Within r2SCAN, strontium zinc arsenide (SrZn₂As₂) in #164 is found to have a calculated band gap of 0.72 eV. Within phonons alone in r²SCAN, at 300 K, Zr₅Si₂As₂ in #64 is found to have an electron λ_mfp (300 K, r2SCAN) of 7.9 nm. Within r2SCAN, gadolinium disulfide in #14 is found to have a cell volume per atom of 20.7 Å³ per atom. Within r2SCAN, Sc5WRu6 in Cmmm is found to have an E_form of -0.56 eV/atom. Within r²SCAN with independent particles and HSE06's gap, where absorption reaches 1 per μm, titanium tin oxide (TiSnO₄) in #65 (gap: HSE06, wavelength: 589, thickness: 500) (remark: 0.71 eV above the gap) is found to have an absorption onset (α = 1 μm⁻¹) of 4.17 eV. the La-Hg compound LaHg₂ in #191 was studied in r2SCAN (remark: the magnetic order is undecided), where its maximum atomic magnetic moment μ_max equals 0.12 μ_B, its saturation magnetization equals 0.03 T, its magnitude of the spin polarization at the Fermi level equals 23 % and its energy change from FM to the most stable non-FM ordering equals -1 meV per magnetic atom. zinc beryllium oxide (ZnBeO₂) in #122 (temperature: 300, mass of: Be, mass: 65.4) was studied in Boltzmann equation in the hybrid HSE06, with Be's mass set to 65.4, where its direction-averaged lattice thermal conductivity κ_lat at 300 K from the HSE06 phonon BTE with one element's atomic mass altered equals 29.19 W/m·K, its lattice thermal conductivity along the most conductive direction at 300 K from the Boltzmann transport equation (HSE06, atomic mass of one element changed) equals 31.01 W/m·K, its smallest eigenvalue of κ_lat (HSE06, phonon BTE, T = 300 K, one element's mass altered) equals 25.55 W/m·K, its ratio of maximum to minimum directional lattice thermal conductivity at 300 K from the Boltzmann transport equation with HSE06 and a modified atomic mass for one element equals 1.21, its average isotopically pure lattice thermal conductivity at 300 K (BTE, HSE06, atomic mass of one element changed) equals 30.39 W/m·K and its average fractional linewidth Γ/ω at T = 300 K from the HSE06 phonon BTE with a fictitious mass for one atomic species equals 1.30 %. Within r2SCAN, sodium barium oxide (NaBa₂O) in #67 is found to have a 633 nm reflectivity contrast between light polarizations of 6 points and a redness minus yellowness (a* − b*) of -13.8. Ba2Pd2Sn in Immm was studied in r²SCAN+rVV10, from the Fermi surface, where its directionally averaged Drude plasma energy equals 3.67 eV. manganese oxide (Mn₄O₇) in #2 was studied in r2SCAN, where its E_form equals -2.03 eV/atom. Ca₂AsBr in #166 was studied in r²SCAN+rVV10, where its bulk modulus K equals 37 GPa. Within r2SCAN, SmInS3 in Pmc21 is found to have a bulk modulus K of 74 GPa. scandium titanium nitride (ScTi₂N₃) in #12 was studied in PBEsol, where its resistivity ρ at 300 K equals 19.0 μΩ·cm. Within r²SCAN with independent particles and HSE06's gap, at long wavelengths, calcium tantalum molybdenum oxide (Ca₂TaMoO₆) in #11 is found to have a static birefringence Δn (IPA) of 0.089 and a long-wavelength refractive index (IPA) of 2.44. Within r²SCAN, with independent particles, the Pr-Hg compound Pr₃Hg₈ in #166 is found to have an extinction coefficient κ of the film at a wavelength of 193 nm of 1.37, a thin-film refractive index (n) at λ = 193 nm of 0.88 and an absorber thickness for OD = 3 at λ = 193 nm of 83 nm. Re2Se3S in P-1 was studied in HSE06, where its calculated minimum direct band gap equals 1.67 eV. Within HSEsol, CsErSiS₄ in #19 is found to have an ε∞ of 4.25, a lowest zone-centre optical mode frequency of 20 cm-1 and a highest optical phonon frequency for q → 0 including the nonanalytic term of 600 cm-1. Within r2SCAN, the Mg-Zr-Ru compound MgZr₅Ru₆ in #71 is found to have a net spin moment of 0.00 μB per atom. Within r²SCANh, copper cadmium oxide (Cu₂CdO₄) in #88 is found to have an ε∞ of 7.85, a lowest zone-centre optical mode frequency of 132 cm-1 and a highest optical phonon frequency for q → 0 including the nonanalytic term of 731 cm-1. Within r2SCAN, TiV₂MoZn₂C₂ in #156 is found to have a cell volume per atom of 12.6 Å³ per atom. Within r²SCAN, on the structure from PBE0, of the electrons alone, at long wavelengths, CsCl-type TlI in Pm-3m is found to have a r2SCAN refractive index of 2.473 and an optical birefringence from the r2SCAN functional of 0.000. Experiment gives TlI (Pm-3m) a refractive index of 2.78 (CsCl type, at 589 nm, approximate). the K-Tl-Pb compound KTlPb in #74 was studied in r2SCAN, where its bulk modulus K equals 23 GPa. magnesium cobalt vanadium oxide (Mg₂CoV₂O₈) in #64 was studied in r²SCAN+U, where its lowest zone-centre optical mode frequency equals 130 cm-1. Within r²SCAN+rVV10, the (2-10) surface of Li2Pt2Sn in P-1 is found to have a workfunction of 3.42 eV.